crystal, space group, functional, remark, highest Γ-point phonon frequency [1/cm]
rhombohedral Al₂Sc₂YN₅, "R3m, rhombohedral", PET-OMAD-S (machine-learned potential), without LO-TO splitting, 706